Calculated properties

## Nb3TaC4 in P-6m2, point defect Va_Nb^0 (site 1 of 2), 32-atom supercell, elemental reference states
GGA-PBEsol results
E_f: 5.19 eV

## K2RhF6, (10-10) film, about 10 Å thick, with Cs for the outermost K
r²SCAN results
EA: 4.48 eV

## Hf4CN3 in R-3m, (11-20) surface, 4.8 Å film
r²SCAN results
density of states N(E) averaged over approximately EF ± 0.2 eV: 0.491 states/eV per atom

## Al4NiCuCo2Ru4 in C2/m
LDA results
remark: doubtful
Ru2CoCuAl2–Ru2CoNiAl2 mixing energy (Cmmm endmembers as reference): 0.747 meV per atom

## TaMoS2Se2 in P3m1, point defect As_S (next to 3 Ta), sublattice concentration 1/8
rev-vdW-DF2 results
remark: doubtful: it includes the strain energy of another functional's geometry
energy of substitution: 2.29 eV

## ZnMg2O3 in P-3m1, point defect Sb_Zn, sublattice concentration 1/6
r²SCAN results
energy of substitution: 4.12 eV

## MnP-type ZrTe, (001)-oriented surface, 10.5-Å-thick slab
GGA-PBE results
density of states N(E) averaged over approximately EF ± 0.2 eV: 0.925 states/eV per atom

## GeSiCSn in R3m, point defect N_C, sublattice concentration 1/7
GGA-PBE results
energy of substitution: -0.44 eV

## LiAgCl2 in P4/mmm, (110) surface, 10.7 Å film
PET-OMAD-S (machine-learned potential) results
specific surface energy: 0.13 J m⁻²

## NbInSi2 in R3m, (11-20)-oriented surface, 5.2-Å-thick slab
GGA-PBEsol results
mean NN distance: 2.520 Å
film thickness t from the outermost nuclear positions: 4.189 Å
minimum atomic pair distance r_min: 2.375 Å

## vacancy-ordered double perovskite Cs2TeCl6, point defect Bi_Te, sublattice concentration 1/4
GGA-PBEsol results
energy of substitution: -0.31 eV

## Al2PAs in R3m
GGA-PBEsol results
lattice parameter a: 3.945 Å
lattice constant c: 19.33 Å

## WMoO4Br4 in Pm, sheet, 1 layer
optB88-vdW results
cleaving energy: 0.17 J m⁻²

## In3P2As in I-4m2
r²SCAN results
calculated band gap Eg: 0.49 eV

## β1-ZnNi in P4/mmm, (110)-oriented surface, 3.8-Å-thick slab
r²SCAN results
density of states N(E) averaged over approximately EF ± 0.2 eV: 0.512 states/eV per atom

## MoGeSi in I4mm, (110)-oriented surface, 11.6-Å-thick slab
r²SCAN results
density of states N(E) averaged over approximately EF ± 0.2 eV: 0.472 states/eV per atom